First-principles data

| compound | symmetry | case | functional | remark | result | experimental value |
|---|---|---|---|---|---|---|
| BN(110) (F-43m) with a CuCrO2(1-102) (R-3m) overlayer | - | - | r2SCAN+rVV10 | - | W_sep 0.779 J m-2; shortest nearest-neighbor distance across the interface 1.44 Å; interfacial dipole energy -0.518 eV | - |
| Ru(10-11) (P63/mmc) with a Ni2B(101) (I4/mcm) overlayer, fit 4 | - | - | r2SCAN+rVV10 | - | W_sep 4.96 J m-2; shortest nearest-neighbor distance across the interface 2.11 Å; Φ(Ni2B) − Φ(Ru) -0.0820 eV | - |
| KErS2(0001) (R-3m) on AgCd2GaS4(010) (Pmn21) | - | - | r2SCAN+rVV10 with HSE06 band edges | 4f levels left out | VBM of KErS2 relative to AgCd2GaS4 1.98 eV; CBM of KErS2 relative to AgCd2GaS4 2.96 eV | - |
| TiPtGe(110) (F-43m) with an InAs(110) (F-43m) overlayer | - | - | r2SCAN+rVV10 | - | W_sep 2.34 J m-2; shortest nearest-neighbor distance across the interface 2.55 Å; interfacial dipole energy -0.127 eV | - |
| lithiophosphate-type Li3PO4(010)–Ag(111) interface | - | - | r2SCAN+rVV10 | - | equilibrium interfacial distance d_0 2.72 Å | - |
| I-42m Cu2ZnGeS4(103) on I4/mmm Ba4Sb2O(101), fit 2 | - | - | r2SCAN+rVV10 | - | W_sep 1.33 J m-2; shortest nearest-neighbor distance across the interface 2.60 Å; interfacial dipole energy 2.79 eV | - |
| HfSiO4(100) (I41/amd) on CuInSe2(101) (I-42d) | - | - | r2SCAN+rVV10 with HSE06 band edges | - | VBM of HfSiO4 relative to CuInSe2 -3.62 eV; CBM of HfSiO4 relative to CuInSe2 2.93 eV | - |
| BaMg2Bi2(10-11) (P-3m1) with an Al(110) (Fm-3m) overlayer, fit 4 | - | - | r2SCAN+rVV10 | - | shortest nearest-neighbor distance across the interface 2.96 Å; interfacial dipole energy 1.00 eV | - |
| hexagonal Ti4GeN3 | P63/mmc, #194 | (10-12) slab | r²SCAN | - | surface energy γ 1.91 J m-2 | - |
| Au(100) (Fm-3m) with a ZrSi2(010) (Cmcm) overlayer | - | - | r2SCAN+rVV10 | - | W_sep 2.94 J m-2; shortest nearest-neighbor distance across the interface 2.43 Å; Φ(ZrSi2) − Φ(Au) -0.930 eV | - |
| Al2O3(01−12) (corundum type)–Ni(111) interface | - | - | r2SCAN+rVV10 | this method failed a lab check: a work of adhesion's change between two substrates | W_sep 1.58 J m-2; work of adhesion (capped at twice the metal surface energy) 1.58 J m-2; Young's contact angle 111 degrees | Ni on Al2O3: work of adhesion 0.518 J/m² (polycrystal, solid metal, sintered at 1400 C in Ar) |
| P42/mnm IrO2(100) on Pnma SrNbO3(100) | - | - | r2SCAN+rVV10 | - | W_sep 3.91 J m-2; shortest nearest-neighbor distance across the interface 1.93 Å; Φ(IrO2) − Φ(SrNbO3) 4.02 eV | - |